First-principles data

* VFe2NaS4 (space group Cm, no. 8): r²SCAN+rVV10 formation energy -0.90 eV/atom
* CaCsCl3 (space group Cmcm, no. 63): a fit to the RPA's screening (on r²SCAN's bands) inverse range of the dielectric screening 1.28 Å⁻¹